{"compound": "Cu/Cu(111), single adatom at a B-type step with alternating Cu and Ta edge atoms", "method": "transition-state theory on r²SCAN+rVV10", "remark": "this method missed its lab check on barriers; the adatom is metastable, as it's lower once it enters or rearranges the surface; the added element's arrangement is assumed; only a scale, as the barrier is under 3 kT", "rate per path of hopping on the terrace (25 °C) [s⁻¹]": 4.1e+11, "rate per path of hopping on the terrace (100 °C) [s⁻¹]": 5.6e+11, "rate per path of hopping on the terrace (250 °C) [s⁻¹]": 8.2e+11, "rate per path of hopping on the terrace (400 °C) [s⁻¹]": 1e+12}
{"compound": "a single Mo adatom at a close-packed step of Mo(110)", "method": "transition-state theory on RPBE with r²SCAN+rVV10's prefactor", "remark": "the same calculation in r2SCAN+rVV10 missed its lab check on barriers", "rate per path of hopping on the terrace (25 °C) [s⁻¹]": 130, "rate per path of hopping on the terrace (100 °C) [s⁻¹]": 14000, "rate per path of hopping on the terrace (250 °C) [s⁻¹]": 3.1e+06, "rate per path of hopping on the terrace (400 °C) [s⁻¹]": 6.1e+07}
{"compound": "single Ir adatom at an A-type step on Ir(111) with Ag in every other edge site", "method": "transition-state theory on r²SCAN+rVV10", "remark": "this method missed its lab check on barriers; the adatom is metastable, as it's lower once it enters or rearranges the surface; the added element's arrangement is assumed", "rate per path of hopping on the terrace (25 °C) [s⁻¹]": 580, "rate per path of hopping on the terrace (100 °C) [s⁻¹]": 53000, "rate per path of hopping on the terrace (250 °C) [s⁻¹]": 8.9e+06, "rate per path of hopping on the terrace (400 °C) [s⁻¹]": 1.5e+08}
{"compound": "single Rh adatom at an A-type step on Rh(111) with Ni in every other edge site", "method": "transition-state theory on r²SCAN+rVV10 with PBEsol's prefactor", "remark": "this method missed its lab check on barriers; the slab's magnetism may be an artefact; the added element's arrangement is assumed; only a scale, as the barrier is under 3 kT", "rate per path of hopping on the terrace (400 °C) [s⁻¹]": 1.5e+11}
{"compound": "single Ru adatom at the triangular-microfacet B-type step edge of Ru(0001), Co-substituted at every third edge site", "method": "transition-state theory on PBEsol", "remark": "the same calculation in r2SCAN+rVV10 missed its lab check on barriers; functionals disagree on its spin; the added element's arrangement is assumed", "rate per path of hopping on the terrace (25 °C) [s⁻¹]": 12, "rate per path of hopping on the terrace (100 °C) [s⁻¹]": 2500, "rate per path of hopping on the terrace (250 °C) [s⁻¹]": 1e+06, "rate per path of hopping on the terrace (400 °C) [s⁻¹]": 2.9e+07}
{"compound": "a single W adatom at a B step (with a triangular microfacet) of Pt(111)", "method": "transition-state theory on PBEsol", "remark": "the same calculation in r2SCAN+rVV10 missed its lab check on barriers; the adatom is metastable, as it's lower once it enters or rearranges the surface", "rate per path of hopping on the terrace (25 °C) [s⁻¹]": 2.1e+07, "rate per path of hopping on the terrace (100 °C) [s⁻¹]": 2.4e+08, "rate per path of hopping on the terrace (250 °C) [s⁻¹]": 4e+09, "rate per path of hopping on the terrace (400 °C) [s⁻¹]": 1.9e+10}